Simulation summary

r²SCAN+rVV10 run on metal-ferroelectric-metal stack of (111)-oriented Pca2_1 Hf0.5Zr0.5O2 and Rh(111) electrodes at zero bias, 6 cation planes thick, ordered alloy, fcc Rh strained to fit the film, abrupt single-domain model, polarization counted from cubic fluorite, with 1/2 F added for each outermost cation at its top interface, polarized away from the top interface, at the interface that the polarization points away from (remark: not checked against measurements) finished: surface density of contacts between the film's O and the electrode's Rh = 13.3 per nm², shortest contact distance between film O and electrode Rh atoms = 2.04 angstrom, mean contact distance between the film's oxygen and the electrode's rhodium atoms = 2.10 angstrom, surface density of contacts between the film's Hf and the electrode's Rh = 2.2 per nm², shortest contact distance between film Hf and electrode Rh atoms = 3.43 angstrom, mean contact distance between the film's hafnium and the electrode's rhodium atoms = 3.43 angstrom
r²SCAN+rVV10 run on a shorted capacitor of tetragonal (P4mm) KNbO3 (001) between Rh(001) electrodes, 16 cation planes thick, ending in NbO2 below and KO above, fcc Rh strained to fit the film, abrupt single-domain model, polarized toward the top interface, at the interface that the polarization points toward (remark: not checked against measurements) finished: surface density of contacts between the film's O and the electrode's Rh = 6.3 per nm², shortest contact distance between film O and electrode Rh atoms = 2.21 angstrom, mean contact distance between the film's oxygen and the electrode's rhodium atoms = 2.21 angstrom, surface density of contacts between the film's K and the electrode's Rh = 31.7 per nm², shortest contact distance between film K and electrode Rh atoms = 2.71 angstrom, mean contact distance between the film's potassium and the electrode's rhodium atoms = 3.50 angstrom